DFT results

When a (010) slab of Cs2PdBi2 (Cmcm) (7.6 Å thick film) is calculated with HSE06, the E_surf is 0.1 J/m2.
We ran optPBE-vdW on a (110) slab of K3NbSe2Te2 (Fmm2) (12.1 Å thick film) (remark: doubtful: it includes the strain energy of another functional's geometry) and found that its E_surf is 0.3 J/m2.
When a (110) slab of LaYAgZn (F-43m) (12.9 Å thick film) is calculated with r²SCAN, the E_surf is 0.9 J/m2.
We ran r²SCAN on a (100) slab of NaLiTe (Pnma) (11.4 Å thick film) and found that its E_surf is 0.6 J/m2.
When a (110) slab of Au8Ga2Sb (C2/m) (11.2 Å thick film) is calculated with r²SCAN (remark: doubtful: it includes the strain energy of another functional's geometry), the E_surf is 0.4 J/m2.
When a (100) slab of Sr3Cu2Ga7 (C2/m) (13.7 Å thick film) is calculated with BEEF-vdW (remark: doubtful: it includes the strain energy of another functional's geometry), the E_surf is 0.7 J/m2.
When a (311) slab of Cu3Au-type TiPt3 (5.9 Å thick film) is calculated with r²SCAN, the E_surf is 2.3 J/m2.
We ran r²SCAN on a (311) slab of fluorite-type AuIn2 (9.9 Å thick film) and found that its E_surf is 0.8 J/m2.
When a (100) slab of ordered Ga0.2Al0.8P0.4As0.6 (Imm2) (7.9 Å thick film) is calculated with PET-OMat-S (machine-learned potential), the E_surf is 0.7 J/m2.
When a (100) slab of SnS (I4/m) (5.5 Å thick film) is calculated with HISS (remark: doubtful: it includes the strain energy of another functional's geometry), the E_surf is 0.1 J/m2.
When the (001) surface of OsGa2 (Fddd) (6.5 Å film) is calculated with BLYP (remark: doubtful: it includes the strain energy of another functional's geometry), the E_surf is 1.1 J/m2.
When the (11-20) surface of VHfNbC3 (P3m1) (6.2 Å film) is calculated with r²SCAN, the E_surf is 3.3 J/m2.
We ran HSE12s on a (100) slab of YIr2GaSi (P4/nmm) (4.1 Å thick film) (remark: doubtful: it includes the strain energy of another functional's geometry) and found that its E_surf is 1.8 J/m2.
We ran HSE06 on a (11-20) slab of SrPbSe2 (R-3m) (6.5 Å thick film) and found that its E_surf is 0.7 J/m2.
When a (100) slab of YTaGe (P4/nmm) (10.0 Å thick film) is calculated with SevenNet-0 (machine-learned potential), the E_surf is 1.4 J/m2.
We ran MACE-MPA-0 (machine-learned potential) on the (10-11) surface of Ta6Co7 (R-3m) (12.3 Å film) and found that its E_surf is 2.8 J/m2.
When a (100) slab of Ti3PdAl2 (Cmmm) (9.5 Å thick film) is calculated with LDA (remark: doubtful: it includes the strain energy of another functional's geometry), the E_surf is 2.1 J/m2.
We ran r2SCAN+SOC on the (100) surface of RuIr5 (Cmmm) (3.8 Å film) (remark: doubtful: it includes the strain energy of another functional's geometry) and found that its E_surf is 3.1 J/m2.
When a (311) slab of BaBi3 (Pm-3m) (7.6 Å thick film) is calculated with r2SCAN+SOC (remark: doubtful: it includes the strain energy of another functional's geometry), the E_surf is 0.3 J/m2.
We ran PET-OMat-S (machine-learned potential) on a (100) slab of ScHfSn (P4/nmm) (8.4 Å thick film) and found that its E_surf is 1.5 J/m2.
We ran PBEsol on a (100) slab of V7Sn (I4/mmm) (6.4 Å thick film) and found that its E_surf is 2.5 J/m2.
We ran r²SCAN on a (111) slab of Ta2Co6B (Fm-3m) (4.2 Å thick film) (remark: doubtful) and found that its E_surf is 2.5 J/m2.
We ran r²SCAN on a (010) slab of PuOsB4 (Cmmm) (4.7 Å thick film) (remark: not the ground state) and found that its E_surf is 2.7 J/m2.
When a (110) slab of Nb3W2Mo (P4mm) (9.0 Å thick film) is calculated with HSE12+SOC (remark: doubtful: it includes the strain energy of another functional's geometry), the E_surf is 3.0 J/m2.